Computed values

Zn in place of one Si atom 3.1 Å below the Si-terminated C54-TiSi2(111) surface, axes a < b < c | RPBE on rescaled rev-vdW-DF2 geometries (remark: the same calculation in rev-vdW-DF2 missed its lab check on pure metals; the clean surface is partly reconstructed) | substitution energy (Zn taken from solid Zn, Si returned to solid Si) 0.77 eV | segregation energy (from the like site 4.4 Å deep, negative if this site is favored) -0.11 eV
Al in place of one Si atom in the top plane of the Si-terminated hexagonal MoSi2(10-11) surface | BEEF-vdW on rescaled rev-vdW-DF2 geometries (remark: the same calculation in rev-vdW-DF2 missed its lab check on pure metals) | substitution energy (Al taken from solid Al, Si returned to solid Si) 0.18 eV | segregation energy (from the like site 4.5 Å deep, negative if this site is favored) 0.10 eV
one silver atom incorporated in delta-phase Ni₂Si at the silicon lattice site 3.1 Å below the (100) surface terminated by nickel, axes b < a < c | BEEF-vdW on rescaled rev-vdW-DF2 geometries (remark: the same calculation in rev-vdW-DF2 missed its lab check on pure metals; the clean slab may be magnetic) | substitution energy (Ag taken from solid Ag, Si returned to solid Si) 2.82 eV
Si-terminated NbSi₂(10-12) surface with one Si atom at 0.4 Å depth replaced by I, I relaxes off the site | r²SCAN+rVV10 on rescaled rev-vdW-DF2 geometries (remark: the same calculation in rev-vdW-DF2 missed its lab check on pure metals) | substitution energy (I taken from gaseous HI minus ½ H2, Si returned to solid Si) -1.39 eV | segregation energy (from the like site 4.1 Å deep, negative if this site is favored) -4.67 eV
substitutional F at the Mo site 4.1 Å below the Si-terminated Mo₃Si(110) surface | RPBE on rescaled rev-vdW-DF2 geometries (remark: the same calculation in rev-vdW-DF2 missed its lab check on pure metals) | substitution energy (F taken from gaseous HF minus ½ H2, Mo returned to solid Mo) 3.73 eV
Rh_Ru substitutional defect in amorphous Ru₄₆W₂₈N₂₆, mean over sites | DFT-r2SCAN (remark: not checked against measurements; a learned potential made the glass; only 2 sites gave a value) | substitution energy (against bulk Rh and bulk Ru) -0.03 eV
Cu(110) slab with a single F-for-Cu substitution at 1.2 Å depth, F relaxes off the site | r²SCAN+rVV10 on rescaled rev-vdW-DF2 geometries (remark: the same calculation in rev-vdW-DF2 missed its lab check on pure metals) | substitution energy (F taken from gaseous HF minus ½ H2, Cu returned to solid Cu) 0.17 eV | segregation energy (from the like site 3.7 Å deep, negative if this site is favored) -1.69 eV
Ir_W substitutional defect in amorphous W₃₉Si₂₃N₃₈, mean over sites | DFT-r2SCAN (remark: not checked against measurements; a learned potential made the glass) | substitution energy (against bulk Ir and bulk W) -0.20 eV
S in place of one Ir atom 4.6 Å below the stepped Ir(211) surface | BEEF-vdW on rescaled rev-vdW-DF2 geometries (remark: the same calculation in rev-vdW-DF2 missed its lab check on pure metals) | substitution energy (S taken from gaseous H2S minus H2, Ir returned to solid Ir) 2.57 eV
substitutional W at the Si site 0.4 Å below the Sc-terminated ScSi(010) surface, axes c < a < b | r²SCAN+rVV10 on rescaled rev-vdW-DF2 geometries (remark: the same calculation in rev-vdW-DF2 missed its lab check on pure metals) | substitution energy (W taken from solid W, Si returned to solid Si) 3.88 eV
B in place of one Co atom 0.7 Å below the Si-terminated CoSi2(111) surface | r²SCAN+rVV10 on rescaled rev-vdW-DF2 geometries (remark: the same calculation in rev-vdW-DF2 missed its lab check on pure metals; the thin clean slab is slightly more stable with its upper planes slid) | substitution energy (B taken from gaseous BH3 minus 3/2 H2, Co returned to ferromagnetic solid Co) 0.10 eV | segregation energy (from the like site 3.8 Å deep, negative if this site is favored) -0.30 eV
single Si-for-Mo substitution in the uppermost atomic plane of Mo(110) | r²SCAN+rVV10 on rescaled rev-vdW-DF2 geometries (remark: the same calculation in rev-vdW-DF2 missed its lab check on pure metals) | substitution energy (Si taken from solid Si, Mo returned to solid Mo) -1.68 eV | segregation energy (from the like site 4.4 Å deep, negative if this site is favored) -1.19 eV
Rh_Ni substitutional defect in amorphous Ni₅₀Ta₅₀, mean over sites | PBEsol on r²SCAN geometries (remark: not checked against measurements; a learned potential made the glass; only 2 sites gave a value) | substitution energy (against bulk Rh and bulk Ni) -0.22 eV
substitutional B at the Ru site 4.3 Å below the Al-terminated RuAl(100) surface, B relaxes off the site | BEEF-vdW on rescaled rev-vdW-DF2 geometries (remark: the same calculation in rev-vdW-DF2 missed its lab check on pure metals) | substitution energy (B taken from gaseous BH3 minus 3/2 H2, Ru returned to solid Ru) 1.49 eV
Al in place of one Si atom in the top plane of the Si-terminated tetragonal WSi2(112) surface | r²SCAN+rVV10 on rescaled rev-vdW-DF2 geometries (remark: the same calculation in rev-vdW-DF2 missed its lab check on pure metals) | substitution energy (Al taken from solid Al, Si returned to solid Si) -0.36 eV | segregation energy (from the like site 4.4 Å deep, negative if this site is favored) -0.47 eV
Ru_Ta substitutional defect in amorphous Ir₄₅Ta₅₅, mean over sites | PBEsol on r²SCAN geometries (remark: not checked against measurements; a learned potential made the glass; only 2 sites gave a value) | substitution energy (against bulk Ru and bulk Ta) -0.19 eV
In substituting for one Si atom at a depth of 4.4 Å in Co/Si-terminated CoSi(100) | rev-vdW-DF2 (remark: this method missed its lab check on pure metals; the clean slab may be magnetic) | substitution energy (In taken from gaseous InH3 minus 3/2 H2, Si returned to solid Si) 0.50 eV
Br_Si in IrSi(011) (Si-terminated, top-plane site), axes b < a < c, Br relaxes off the site | r²SCAN+rVV10 on rescaled rev-vdW-DF2 geometries (remark: the same calculation in rev-vdW-DF2 missed its lab check on pure metals) | substitution energy (Br taken from gaseous HBr minus ½ H2, Si returned to solid Si) 0.94 eV
single As-for-W substitution in the uppermost atomic plane of W(110) | BEEF-vdW on rescaled rev-vdW-DF2 geometries (remark: the same calculation in rev-vdW-DF2 missed its lab check on pure metals) | substitution energy (As taken from gaseous AsH3 minus 3/2 H2, W returned to solid W) -1.88 eV | segregation energy (from the like site 4.4 Å deep, negative if this site is favored) -2.92 eV
single F-for-Rh substitution in the uppermost atomic plane of Rh(111), F relaxes off the site | RPBE on rescaled rev-vdW-DF2 geometries (remark: the same calculation in rev-vdW-DF2 missed its lab check on pure metals) | substitution energy (F taken from gaseous HF minus ½ H2, Rh returned to solid Rh) 1.25 eV | segregation energy (from the like site 4.3 Å deep, negative if this site is favored) -2.78 eV
Ru substituting for one Al atom at a depth of 5.5 Å in Al-terminated γ-TiAl(110), indices of the four-atom cell | RPBE on rescaled rev-vdW-DF2 geometries (remark: the same calculation in rev-vdW-DF2 missed its lab check on pure metals) | substitution energy (Ru taken from solid Ru, Al returned to solid Al) -0.20 eV
Al substituting for one Si atom at a depth of 2.6 Å in Si/Ti-terminated Ti₅Si₃(0001) | RPBE on rescaled rev-vdW-DF2 geometries (remark: the same calculation in rev-vdW-DF2 missed its lab check on pure metals) | substitution energy (Al taken from solid Al, Si returned to solid Si) 1.20 eV | segregation energy (from the like site 5.1 Å deep, negative if this site is favored) -0.07 eV
S in place of one Si atom in the top plane of the Ru/Si-terminated CsCl-type RuSi(110) surface, S relaxes off the site | r²SCAN+rVV10 on rescaled rev-vdW-DF2 geometries (remark: the same calculation in rev-vdW-DF2 missed its lab check on pure metals) | substitution energy (S taken from gaseous H2S minus H2, Si returned to solid Si) 0.45 eV | segregation energy (from the like site 4.2 Å deep, negative if this site is favored) -1.99 eV
substitutional Ge at the Ta site 3.3 Å below the Si-terminated TaSi₂(10-12) surface | rev-vdW-DF2 (remark: this method missed its lab check on pure metals; metastable, as a structure with a displaced host atom lies lower) | substitution energy (Ge taken from solid Ge, Ta returned to solid Ta) 3.92 eV | segregation energy (from the like site 4.2 Å deep, negative if this site is favored) -0.36 eV